Calculated properties

| Compound | System | Theory | Remark | Result |
|---|---|---|---|---|
| an isolated pair of neutral Re and Hg atoms | lowest electronic state found, head-on collision, by centre-of-mass energy | scalar-relativistic CCSD(T) | not checked against measurements; lacks spin-orbit coupling, which matters here; less sure, as one determinant describes the pair poorly | minimum interatomic separation R_min in a collision at 10 eV 1.880 angstrom; minimum interatomic separation R_min in a collision at 30 eV 1.588 angstrom |
| Ca–W pair (neutral atoms, isolated) | lowest state identified, atoms colliding head-on, vs. initial relative kinetic energy | scalar-relativistic ωB97M-V | not checked against measurements | minimum interatomic separation R_min in a collision at 300 eV 0.842 angstrom; minimum interatomic separation R_min in a collision at 1000 eV 0.612 angstrom; minimum interatomic separation R_min in a collision at 3000 eV 0.4351 angstrom |